Calculated properties

Calculations on Co2C in P42/mnm with PBE yield a formation energy of 0.1 eV atom⁻¹. When Co2C (Pnnm) is measured, the formation enthalpy is 16.8 kJ/mol (298 K).

Calculations on MnFeO<sub>2</sub> in Fdd2 with r2SCAN+U yield a formation energy of -1.7 eV atom⁻¹.

Calculations on CoFeVO5 in Pnma with r2SCAN+U yield a formation energy of -1.9 eV atom⁻¹.

Calculations on CPNF2 in P21/m with r2SCAN+rVV10 yield a formation energy of -1.0 eV atom⁻¹.

Calculations on GdPd<sub>2</sub>P<sub>2</sub> in I4/mmm with r²SCAN yield a formation energy of -1.0 eV atom⁻¹.

Calculations on RbTlTe<sub>2</sub> in I-4 with r²SCAN yield a formation energy of -0.7 eV atom⁻¹.

With r²SCAN, we obtain for CaPd<sub>3</sub>Si<sub>2</sub> in Imma a formation energy of -0.8 eV atom⁻¹.

Calculations on Li<sub>9</sub>GeAsS in Imm2 with HSE06 yield a formation energy of -0.7 eV atom⁻¹.